Simulation summary

r2SCAN+rVV10 shifted to the HSE06 gap predicts that TbSm2K3Te6 [C2/m] has a n∞ of 2.51, an optical dielectric constant of 6.29, a RI at 589 nm of 2.83, a double refraction at long wavelengths of 0.182, a Δn(589 nm) of 0.336 and a threshold energy for direct absorption of 1 per micrometer of 2.76 eV. r2SCAN+rVV10 gives AuBa2Se [Cmcm] a mean atomic volume of 34.8 Å3/atom. r2SCAN+rVV10 predicts that Ba3PN [P63/mmc] has a band-gap shift per unit pressure of -46.4 meV/GPa, a computed slope of Eg versus the natural logarithm of volume of 1.74 eV, a computed volume deformation potential of the minimum direct band gap of 1.74 eV and a modulus of hydrostatic compression of 37.4 GPa. r²SCAN gives YRh2Pt3 [Cmmm] a bulk modulus B0 of 205 GPa. r2SCAN+rVV10 shifted to the HSE06 gap gives Ag2CsSbCl6 [R3] a n∞ of 1.96, an optical dielectric constant of 3.86, a RI at 589 nm of 2.03, a double refraction at long wavelengths of 0.025, a Δn(589 nm) of 0.033 and a νd of 19. r2SCAN+rVV10 gives UPaRb2S6 [Fm-3m] a minimum uranium–sulfur bond distance d_min of 2.60 Å, a minimum protactinium–sulfur bond distance d_min of 2.62 Å and a minimum rubidium–sulfur bond distance d_min of 3.69 Å. r²SCAN gives Pd3RhZr4 [Pm] a minimum zirconium–rhodium bond distance d_min of 2.70 Å and a minimum zirconium–palladium bond distance d_min of 2.76 Å. r²SCAN gives Ca3Au4In2 [C2/m] a zz component of the In electric-field-gradient tensor in its principal axis system of 13.2 ×10²¹ V/m², a (Vxx − Vyy)/Vzz at the In site of 0.48, a magnitude of the In quadrupole coupling constant of 246 MHz and a highest pure quadrupole resonance frequency of indium of 40.3 MHz.